We ran PET-OMat-S (machine-learned potential) on the tantalum niobium molybdenum carbide Ta2NbMoC4 in #160 and found that its lowest q = 0 optical phonon frequency ν_opt (minus sign if imaginary) is -59.72 1/cm.

When ordered In0.25Ga0.25Al0.5P in #156 (+3% equibiaxial strain in (0001)) is calculated with LDA, the lowest q = 0 optical phonon frequency ν_opt (minus sign if imaginary) is 54.20 1/cm.

We ran PBE on AlZrCN in #123 (-1.5% equibiaxial strain in (001)) and found that its lowest q = 0 optical phonon frequency ν_opt (minus sign if imaginary) is -105.0 1/cm.

When WO3 in Pm-3m (-1.5% uniaxial strain along [110]) is calculated with PBE, the lowest q = 0 optical phonon frequency ν_opt (minus sign if imaginary) is -293.8 1/cm.

We ran SevenNet-l3i5 (machine-learned potential) on PtV2P2Br2 in #12 and found that its lowest q = 0 optical phonon frequency ν_opt (minus sign if imaginary) is 70.46 1/cm.

When VPtNi2Si4 in Pm is calculated with PET-OMat-S (machine-learned potential), the lowest q = 0 optical phonon frequency ν_opt (minus sign if imaginary) is 72.88 1/cm.

When intermetallic NiRu2Zn in #123 is calculated with PBEsol, the lowest q = 0 optical phonon frequency ν_opt (minus sign if imaginary) is 127.4 1/cm.

We ran SevenNet-0 (machine-learned potential) on In6AsPO8 in #195 and found that its lowest q = 0 optical phonon frequency ν_opt (minus sign if imaginary) is -116.8 1/cm.

When the manganese zinc sulfide MnZn4S5 in #186 is calculated with SevenNet-0 (machine-learned potential), the lowest q = 0 optical phonon frequency ν_opt (minus sign if imaginary) is 21.68 1/cm.

We ran PET-OMat-S (machine-learned potential) on the sodium gold bromide NaAuBr2 in #166 and found that its lowest q = 0 optical phonon frequency ν_opt (minus sign if imaginary) is -39.30 1/cm.

When orthorhombic W2C (uniaxial strain ε = -0.8% along [001]) is calculated with PET-OMat-S (machine-learned potential), the lowest q = 0 optical phonon frequency ν_opt (minus sign if imaginary) is 102.9 1/cm.

When intermetallic TaW2 in #69 (+1.5% equibiaxial strain in (001)) is calculated with PBEsol, the lowest q = 0 optical phonon frequency ν_opt (minus sign if imaginary) is 123.6 1/cm.

We ran r²SCAN on fluorite-type CoSi2 in #225 (-1.2% equibiaxial strain in (001)) and found that its lowest q = 0 optical phonon frequency ν_opt (minus sign if imaginary) is 327.9 1/cm.

When ordered RuGe0.25Si0.75 in #146 (under biaxial strain of +2% in the (0001) plane, other dimensions fixed) is calculated with PBEsol, the lowest q = 0 optical phonon frequency ν_opt (minus sign if imaginary) is 141.7 1/cm.

We ran rev-vdW-DF2 on HfSSe in #156 (uniaxial strain ε = -3% along [0001]) and found that its lowest q = 0 optical phonon frequency ν_opt (minus sign if imaginary) is 104.3 1/cm.

We ran PBEsol on ordered HgSe0.8Te0.2 in #119 (uniaxial strain ε = -1% along [001]) and found that its lowest q = 0 optical phonon frequency ν_opt (minus sign if imaginary) is 15.14 1/cm.